W3TiCN3 in Pmm2
functional: DFT-PBEsol
ΔHf: -0.78 eV per atom